* SnZn$_{8}$Mg$_{3}$ [P3m1, #156]: DFT-LDA DOS within ~0.4 eV of E$_{F}$ 0.289 states/eV per atom
* AlZnY$_{2}$ [Amm2, #38]: DFT-LDA DOS within ~0.4 eV of E$_{F}$ 1.049 states/eV per atom
* Mg2WPd9 [P4/mmm], Hg substituting for Mg, 1 in 8: GGA-PBEsol DOS within ~0.4 eV of E$_{F}$ 0.677 states/eV per atom
* TaWN2 [P3m1], Se substituting for N (next to 4 W), 25% Se: r2SCAN+SOC DOS within ~0.4 eV of E$_{F}$ 0.394 states/eV per atom
* Sr2CaAl9 [R-3m], Y substituting for Sr, 1 in 8: rev-vdW-DF2 DOS within ~0.4 eV of E$_{F}$ 0.409 states/eV per atom
* ordered TaWS$_{3.5}$Se$_{0.5}$ [Cm, #8]: DFT-LDA DOS within ~0.4 eV of E$_{F}$ 0.306 states/eV per atom
* Sn$_{3}$AlIr$_{4}$La$_{2}$ [P-4m2, #115], neutral H at an interstitial site ($\mathrm{H_{i}}$), 30-atom supercell: BEEF-vdW DOS within ~0.4 eV of E$_{F}$ 0.585 states/eV per atom
* NiFe$_{3}$ [I4/mmm, #139], Au incorporated on the Ni sublattice (AuNi), substitution level 1/9: r²SCAN (remark: doubtful: two programs disagree under PBEsol) DOS within ~0.4 eV of E$_{F}$ 0.630 states/eV per atom, spin polarisation of the electronic states near the Fermi level -58.85 %
* ZrTe$_{3}$ [P2$_{1}$/m, #11]: rVV10 DOS within ~0.4 eV of E$_{F}$ 0.354 states/eV per atom
* Ti$_{3}$Ta$_{5}$C$_{8}$ [R3m, #160], Si incorporated on the C sublattice (SiC) (site 8 of 8), 12.5% Si doping: HSE DOS within ~0.4 eV of E$_{F}$ 0.299 states/eV per atom
* Ge4Bi3InTe10 [Pm]: HSE DOS within ~0.4 eV of E$_{F}$ 0.177 states/eV per atom
* MoTaC$_{2}$ [P-3m1, #164]: r2SCAN+SOC DOS within ~0.4 eV of E$_{F}$ 0.571 states/eV per atom